Simulation summary

hybrid DFT (HSE06) run on α-aluminium oxide (No. 167), C_Al–Y_Al complex, charge 0, spin 1/2, about C1 symmetry, nucleus: O with 1 C at 1.38 Å, 2 Al at 1.94 to 2.17 Å and 1 Y at 2.29 Å, 1.38 Å from the atom with the most spin finished: p-projected spin magnetization within the atom's PAW sphere = 0.048 electrons
hybrid DFT (HSE06) run on aluminum nitride, Ga_Al–Zn_Al complex, charge 0, spin 1/2, about Cs symmetry, nucleus: N with 4 Al at 1.89 to 1.90 Å, 2.92 Å from the atom with the most spin, mean of 2 alike finished: p-projected spin magnetization within the atom's PAW sphere = 0.033 electrons
hybrid DFT (HSE06) run on β-Si3N4 (P63/m), interstitial Ag, charge -2, spin 1/2, about Cs symmetry, nucleus: N with 3 Si at 1.67 to 1.74 Å, 3.98 Å from the atom with the most spin (remark: this charge is never the stable one) finished: p-projected spin magnetization within the atom's PAW sphere = 0.006 electrons
hybrid DFT (HSE06) run on α-quartz SiO2 (P3221), Tc on Si's site, charge 0, spin 1/2, about C2 symmetry, nucleus: O with 1 Si at 1.62 Å and 1 Tc at 1.86 Å, 1.86 Å from the atom with the most spin, mean of 2 alike (remark: the ground state is unsure) finished: p-projected spin magnetization within the atom's PAW sphere = 0.031 electrons
hybrid DFT (HSE06) run on ordered Hf0.5Zr0.5O2 (No. 7), F_O–Y_Hf complex, polar orthorhombic phase, Hf and Zr in alternate (001) planes, charge +1, spin 1/2, on the O site with 2 Hf and 1 Zr at a mean 2.11 Å, about C1 symmetry, nucleus: O with 2 Zr at 2.09 to 2.16 Å and 1 Hf at 2.16 Å, 2.73 Å from the atom with the most spin (remark: a lower, rearranged state exists) finished: p-projected spin magnetization within the atom's PAW sphere = 0.033 electrons
hybrid DFT (HSE06) run on magnesia, Ga_Mg–H_i complex, charge +1, spin 1/2, about C4v symmetry, nucleus: O with 1 Ga at 1.85 Å and 5 Mg at 2.11 to 2.17 Å, 3.55 Å from the atom with the most spin (remark: this charge is never the stable one) finished: p-projected spin magnetization within the atom's PAW sphere = 0.004 electrons
hybrid DFT (HSE06) run on tetragonal strontium titanium oxide (No. 140), Na_Sr–Sc_Ti complex, charge -1, spin 1/2, about C1 symmetry, nucleus: O with 1 Ti at 1.88 Å, 1 Sc at 2.06 Å, 1 Na at 2.70 Å and 2 Sr at 2.70 to 2.87 Å, 2.53 Å from the atom with the most spin (remark: this charge is never the stable one; some of the distortion may be the host's own) finished: p-projected spin magnetization within the atom's PAW sphere = 0.125 electrons
hybrid DFT (HSE06) run on monoclinic gallia, Li_Ga–N_O complex, charge +2, spin 1/2, on the Ga site with 4 O at a mean 1.84 Å and the O site with 3 Ga at a mean 1.87 Å, about C1 symmetry, nucleus: N with 2 O at 1.33 to 1.34 Å, 1 Ga at 2.06 Å and 1 Li at 2.15 Å, part of the defect and with the most spin finished: p-projected spin magnetization within the atom's PAW sphere = 0.414 electrons
hybrid DFT (HSE06) run on monoclinic ZrO2 (P21/c), N on O's site next to Y on Zr's site, charge +1, spin 1/2, on the O site with 3 Zr at a mean 2.09 Å, about C1 symmetry, nucleus: O with 1 N at 1.38 Å and 3 Zr at 2.29 to 2.32 Å, 1.38 Å from the atom with the most spin finished: p-projected spin magnetization within the atom's PAW sphere = 0.093 electrons
hybrid DFT (HSE06) run on o-hafnium dioxide (No. 29), Ti_Hf–H_i complex, charge -3, spin 1, about C1 symmetry, nucleus: O with 3 Hf at 2.11 to 2.18 Å and 1 Ti at 2.18 Å, 2.18 Å from the atom with the most spin (remark: the electron may be partly the host's own) finished: p-projected spin magnetization within the atom's PAW sphere = 0.002 electrons
hybrid DFT (HSE06) run on wurtzite ZnO (P63mc), Ag on Zn's site next to N on O's site, charge 0, spin 1, about C1 symmetry, nucleus: O with 3 Zn at 1.93 to 1.94 Å and 1 Ag at 2.25 Å, 3.44 Å from the atom with the most spin (remark: the ground state is unsure) finished: p-projected spin magnetization within the atom's PAW sphere = 0.047 electrons
hybrid DFT (HSE06) run on h-boron nitride, O_N–O_N complex, at the measured lattice, charge +1, spin 1/2, about Cs symmetry, nucleus: N with 3 B at 1.44 Å, 3.11 Å from the atom with the most spin finished: p-projected spin magnetization within the atom's PAW sphere = 0.021 electrons
hybrid DFT (HSE06) run on A-type lanthanum(III) oxide, Ge_La–Si_La complex, charge -1, spin 1/2, about C1 symmetry, nucleus: O with 1 Ge at 1.91 Å and 3 La at 2.42 to 2.50 Å, 1.91 Å from the atom with the most spin (remark: this charge is never the stable one) finished: p-projected spin magnetization within the atom's PAW sphere = 0.032 electrons
hybrid DFT (HSE06) run on gallium(III) nitride, Fe_Ga–Li_i complex, charge +1, spin 5/2, about Cs symmetry, nucleus: N with 3 Ga at 1.94 to 1.95 Å and 1 Fe at 1.97 Å, 1.97 Å from the atom with the most spin finished: p-projected spin magnetization within the atom's PAW sphere = 0.103 electrons
hybrid DFT (HSE06) run on tetragonal germanium oxide, Si_Ge–v_Ge complex, charge -2, spin 1, about C1 symmetry, nucleus: O with 3 Ge at 1.86 to 1.93 Å, 2.56 Å from the atom with the most spin finished: p-projected spin magnetization within the atom's PAW sphere = 0.020 electrons
hybrid DFT (HSE06) run on anatase TiO2 (I41/amd), Al on Ti's site next to interstitial H, charge +1, spin 1/2, about Cs symmetry, nucleus: O with 1 Al at 1.92 Å and 2 Ti at 1.92 to 1.97 Å, 2.63 Å from the atom with the most spin, mean of 2 alike (remark: a lower, rearranged state exists) finished: p-projected spin magnetization within the atom's PAW sphere = 0.032 electrons